Computed values

Crystal  Case  Functional  Remark  Calculated mean energy of the Sb s level in the gap (above the valence band edge) [eV]  Calculated bottom of the Sb s level in the gap (above the valence band edge) [eV]  Calculated top of the Sb s level in the gap (above the valence band edge) [eV]  Filling of the Sb s level in the gap [%]  Share on Sb of the Sb s level in the gap [%]
InGaZnO4 (space group R3m) doped with 3.1×10²¹ cm⁻³ Sb on 25% of the Zn sites  layer-segregated Ga–Zn crystal, periodic neutral dopants, host r2SCAN lattice, Wyckoff site symmetry 1, SOC off  TASK on r2SCAN geometries  not checked against measurements; the host is distorted throughout the cell; another form is close in energy, and other methods may prefer it; its carriers are neither clearly free nor bound; the valence band edge is ill-defined  0.940  0.72  1.10  100  28